crystal; space group; system; theory; result; experiment
Sr2Ir3AgGa4; C222; Hg substituting for Ga (site 3 of 3), 1 in 12; GGA-PBEsol; substitution energy 1.08 eV; -
trigonal S₅Se₃VW₃; P3m1, trigonal; neutral Va_Se defect (site 1 of 3), supercell size: 36 atoms; r2SCAN+D3(BJ); "near-Fermi-level density of states (DOS, window half-width ≈ 0.4 eV) 0.120 states/eV per atom; spin polarization near the Fermi level -22.68 %; net μ_spin per cell 1.006 μ_B; largest on-site spin moment 0.304 μ_B"; -
monoclinic AgBa₂Sn₂; C2/m, monoclinic; -; PET-OMat-S (machine-learned potential); formation energy per atom -0.57 eV per atom; -
tetragonal AlGaTi; I4₁/amd, tetragonal; neutral Ti_Ga defect, supercell size: 24 atoms; GGA-PBEsol; near-Fermi-level density of states (DOS, window half-width ≈ 0.4 eV) 0.537 states/eV per atom; -
orthorhombic GeSeTe₃Zr; Cmc2₁, orthorhombic; -; PET-MAD-S 1.6+D3(BJ) (machine-learned potential); volume 29.0 Å^3/atom; -
tetragonal GeSe₄Sn₃; P4/mmm, tetragonal; -; GGA-PBEsol; volume 25.0 Å^3/atom; -
hexagonal PbSe; P6₃/mmc, hexagonal; (101̄0) surface plane, 7.3 Å thin film; HSE06; computed energy band gap 1.07 eV; bulk PbSe (phase not stated): band gap = 0.26 eV (direct, at L point)
tetragonal CaCuY₂; P4/mmm, tetragonal; -; PET-OMAD-S (machine-learned potential); "Voigt–Reuss–Hill shear modulus 22.17 GPa; VRH Young's modulus 55.92 GPa; C11 78.59 GPa; C12 22.09 GPa; C13 23.65 GPa; C33 58.29 GPa"; -
monoclinic ClGdO₄W; C2/m, monoclinic; -; HISS; "computed widest band gap in the vicinity of the Fermi level 5.074 eV; computed energy of the lowest unoccupied state relative to the highest occupied state 5.074 eV; largest on-site spin moment 6.939 μ_B"; -
monoclinic Ag₂GeMgSe₄; C2, monoclinic; -; GGA-PBEsol; "hole conductivity effective mass (directional harmonic mean) 0.187 m0; 50th-percentile optical transition energy 3.714 eV"; -
PdNi4; I4/mmm; -; PET-OMat-S (machine-learned potential); lowest optical phonon frequency at Γ (imaginary shown as negative) 107.4 1/cm; -
rhombohedral Br₆KNaSr₂; R3, rhombohedral; -; GGA-PBEsol; "⟨ε∞⟩ 2.867; directionally averaged long-wavelength refractive index 1.693; double refraction (ne − no) -0.001"; -